[GGA-PBEsol] Co3Pt (No. 123): elastic tensor component C13 = 198.2 GPa, elastic tensor component C33 = 315.1 GPa, elastic tensor component C44 = 159.2 GPa, frequency of the highest optical mode at Γ in the computed cell = 256.6 cm-1, maximum local spin moment = 1.740 Bohr magnetons, Poisson's ratio (Voigt–Reuss–Hill average) = 0.293
[GGA-PBEsol] L10 NiFe (No. 123): elastic tensor component C13 = 164.7 GPa, elastic tensor component C33 = 341.3 GPa, elastic tensor component C44 = 146.0 GPa, maximum local spin moment = 2.568 Bohr magnetons, Poisson's ratio (Voigt–Reuss–Hill average) = 0.285, aggregate compressional wave velocity V_P = 6.243 km/s; vs measured: Fe0.5Ni0.5 (alloy, Fm-3m): ordered moment 2.6 μB (for Fe, neutron diffraction and magnetometry)